crystal & symmetry & method & bulk modulus [GPa] \\
\hline
SiGe & P-3m1 & PBEsol & 81 \\
trigonal N$_{2}$ScY & P3m1, #156 & PBEsol & 141 \\